{"compound": "Ni₁₂Zr₂Si₇", "space_group": "#147", "system": "biaxially strained by -3.6% in the (11-20) plane", "method": "LDA", "average DOS within approximately ±0.4 eV of the Fermi level [states/eV per atom]": 0.496}
{"compound": "CrWS₆", "space_group": "#129", "method": "GGA-PBEsol", "magnetic moment per atom [μB per atom]": 0.03}